First-principles data

orthorhombic SnGeSi₄ (Imm2), +1% (001) biaxial strain; PET-MAD-S 1.6 (machine-learned potential); E_strained − E_unstrained 1.712 meV per atom; average in-plane stress (σ_xx + σ_yy)/2 (tensile > 0) 1.186 GPa
orthorhombic CrYO₃; PBE+U; formation energy per atom -3.22 eV per atom
trigonal Cd₃SeTe₂ (P3m1); DFT-PBEsol; calculated energy gap 0.21 eV
rhombohedral SnPbSb₂ (R3m); vdW-DF-C09; mean atomic volume 40.0 Å³ per atom
orthorhombic Mo₂WNbSe₈ (Pmm2), -1.5% (010) biaxial strain; rev-vdW-DF2; mean atomic volume 20.9 Å³ per atom
La2PbSnO6 (P4/mmm); MACE-MPA-0 (machine-learned potential); formation energy per atom -1.99 eV per atom
rhombohedral AlBNAs (R3m), -2.25% (0001) biaxial strain; DFT-PBE; E_strained − E_unstrained 15.80 meV per atom; average in-plane stress (σ_xx + σ_yy)/2 (tensile > 0) -9.308 GPa
orthorhombic TiSi₂O₆ (C222); rigid-ion Morse (force field); mean atomic volume 15.5 Å³ per atom
W3MoSe6Te2 (Pmm2), +5.4% shear strain between [010] and [001]; PBE+D3(BJ); average nearest-neighbor distance 2.559 Å; shortest W nearest-neighbour distance 2.516 Å; maximum first-shell bond length around tungsten 2.699 Å
trigonal Mo₂W₂Se₃Te₅ (P3m1), [0001] axis strained uniaxially by -2%; GLLB-SC; electron effective mass 0.44 m_e
rhombohedral PdGeO₂ (R3̄m), -1.2% (0001) biaxial strain; DFT-PBEsol; lattice parameter a 2.943 Å; unit-cell parameter c 19.00 Å; crystallographic density D_x 7.377 g/cc; average nearest-neighbor distance 2.025 Å; shortest Ge nearest-neighbour distance 1.989 Å; maximum first-shell bond length around germanium 1.989 Å
Ta3NbCo8 (R3m), +3% biaxial strain in the (0001) plane, other dimensions held; DFT-PBE; magnetic moment per atom 0.27 μ_B/atom